Simulation summary

At the BEEF-vdW on rescaled rev-vdW-DF2 geometries level, interstitial oxygen beneath the stepped Ru(10$\bar{1}$5) surface (the most weakly bound atom of an adsorbed layer of 14.8 O atoms/nm² (15 per cell), with the others left on the surface, most stable site up to 2.15 Å deep) (remark: the same calculation in rev-vdW-DF2 missed its lab check on pure metals) shows an energy relative to adsorbed O of 1.48 eV.
At the BEEF-vdW on rescaled rev-vdW-DF2 geometries level, subsurface interstitial O under the Al-terminated NiAl(100) surface (the most weakly bound atom of an adsorbed layer of 10.6 O atoms/nm² (7 per cell), with the others left on the surface, most stable site up to 2.15 Å deep) (remark: the same calculation in rev-vdW-DF2 missed its lab check on pure metals; the layer reconstructs the surface, and other reconstructions may be lower; a whole plane shifted sideways, so it may depend on the slab's size; metastable, as a structure with a displaced host atom lies lower; reference state: metastable, as a structure with a displaced host atom lies lower) shows an energy relative to adsorbed O of 1.59 eV.
At the r2SCAN+rVV10 on rescaled rev-vdW-DF2 geometries level, an interstitial O atom in the subsurface layers of the Si/Ti-terminated TiSi(210) slab (axes b < c < a, the most weakly bound atom of an adsorbed layer of 10.3 O atoms/nm² (10 per cell), with the others left on the surface, most stable site 2.15 to 4.3 Å deep) (remark: the same calculation in rev-vdW-DF2 missed its lab check on pure metals) shows an energy relative to adsorbed O of 2.19 eV.